HSE predicts that Na3K3Sb2AsH3 (R3, No. 146) (remark: doubtful: it includes the strain energy of another functional's geometry) has a KNaSbH–KNaAsH mixing energy (P3m1 endmembers as reference) of 2.224 meV per atom.